PbTbCuSe₃ (Pnma, orthorhombic)
functional: HSE
remark: 4f levels left out
calculated band gap: 2.1 eV

ScSe₃(101̄) surface (P2₁/m, monoclinic)
functional: r²SCAN+rVV10
surface energy: 0.3 J/m2

olivine Cd₂GeO₄
functional: DD-r²SCANH with spin-orbit coupling
excess of the least direct gap over the band gap by DD-r2SCANH: 0.00 eV

hexagonal PuAl₃ (P6₃/mmc, hexagonal)
functional: r²SCAN
mean energy of a set of vacancies: 1.66 eV

PrBeN(101) surface (Cmcm, orthorhombic)
functional: r²SCAN+rVV10
surface energy: 1.2 J/m2

Ba₂PdH₄(010) surface (Pnma, orthorhombic)
functional: band alignment in G0W0 (on r²SCAN's bands)
ionisation energy by G0W0 at the most stable face: 4.08 eV
electron affinity by G0W0: 1.51 eV

ordered Mg₀.₂₅Zn₀.₇₅O(010) surface (Cm, monoclinic)
functional: PET-MAD
adsorption energy of whole H2 by a learned potential, which relaxed the structures: -0.17 eV

ZnInAlO₄(110) surface (Imma, orthorhombic)
functional: r²SCAN
adsorption energy of NH3 on a metal or metalloid ion: -1.13 eV